crystal	system	theory	remark	stable charge across the gap of Si0.75Ge0.25 [e]
P on Si's site with added H near the interface of HfO2/SiO2 on Si0.75Ge0.25(001) strained to Si	3.1 Å into the Si0.75Ge0.25 from interface 1, the upper (001) face of Si0.75Ge0.25 against SiO2	r²SCAN	one site in one model; shallow levels aren't counted; the passivant doesn't stay bonded at the defect	0.00
O vacancy near the SiO2/Si0.75Ge0.25(001) interface, with Si0.75Ge0.25 strained to Si	2.1 Å into the amorphous SiO2 from interface 2, at a site bonded to 2 Si	HSE06	one site in one model; shallow levels aren't counted	0.00